Simulation summary

DFT (r2SCAN) run on Zr5Ge3Si (P63/mcm) finished: Im ε_inter at ħω = 3 eV = 15, Im ε_inter at ħω = 5 eV = 13
DFT (r2SCAN) run on Ga2ZnRh4Sc (No. 123) finished: Im ε_inter at ħω = 3 eV = 15, Im ε_inter at ħω = 5 eV = 9.4